hybrid DFT (HSE06) predicts that C on O's site next to interstitial Li in monoclinic HfO2 (space group P21/c) has a binding energy ((C_O-Li_i)^1+ formed from C_O^0 + Li_i^1+, positive if bound) of 0.48 eV, a binding energy ((C_O-Li_i)^0 formed from C_O^1- + Li_i^1+, positive if bound) of 0.70 eV and a binding energy ((C_O-Li_i)^1- formed from C_O^2- + Li_i^1+, positive if bound) of 0.84 eV.
hybrid DFT (HSE06) predicts that the C_O–Hf_Zr pair in monoclinic ZrO2 (space group P21/c, monoclinic) (remark: the host may rearrange around C_O(+4)) has a binding energy ((C_O-Hf_Zr)^4+ formed from C_O^4+ + Hf_Zr^0, positive if bound) of -0.02 eV.